When the reaction C5H7O2* + H2O → Hacac + OH* at a full inhibitor layer of acetylacetone (enol) (bound by Hacac + OH* → C5H7O2* + H2O; 3.1 per nm²) on amorphous Ta$_{2}$O$_{5}$ with 4.7 OH per 100 Å² of surface (1.27 nm² cell, gas at 10 Pa) is calculated with transition-state theory on rev-vdW-DF2//r2SCAN+rVV10 (remark: r2SCAN+rVV10 missed its lab check on layers' densities and losses; one patch of a glass that a learned potential made; the slab has a lower form; with estimated vibrations), the Arrhenius activation energy for product desorption into the gas phase at 250 °C is 1.11 eV and the log10 of the desorption rate constant of the gaseous product in s⁻¹ at 250 °C is 8.9.